Compound	Case	Functional	Remark	Result
thermal-mode ALD Ru on Ru(0001) (precursor: RuF5, co-reactant: H2)	doses: 10 Pa for 2 s then 100 Pa for 10 s, with 5 s purges	a mean-field microkinetic model on optB88-vdW//rev-vdW-DF2 (worse than guessing on published processes)	this model missed its lab check; no growth of Ru; that may be false, as this functional puts deposition too far uphill; a gap in growth may be false, as a full layer can jam in the model	net growth per cycle (GPC) of Ru at 300 °C 0.030 atoms/nm²
thermal ALD of RuSi on Ru/Si-terminated CsCl-type RuSi(110) from RuCp2, then SiH3CH3	doses: 10 Pa for 2 s then 100 Pa for 10 s, with 5 s purges	a mean-field microkinetic model on optB88-vdW//rev-vdW-DF2 (worse than guessing on published processes)	this model missed its lab check; growth from the precursor alone may be false; the model has no sink for the precursor's carbon, so any that stays limits growth; no growth of RuSi, with solid C favoured; that may be false, as this functional puts deposition too far uphill	net growth per cycle (GPC) of Ru at 400 °C 0.00 atoms/nm²; net growth per cycle (GPC) of Si at 400 °C 0.00 atoms/nm²